Computed values

According to r2SCAN+rVV10, KSbP2Se6 [No. 4] has a second-order elastic constant C46 of 3.2 GPa.

According to r²SCAN, As [Im-3m] has a formation enthalpy of 0.62 eV/atom. As measured, As (yellow) has a formation enthalpy of 14.6 kJ/mol, or 0.151 eV/atom (298 K).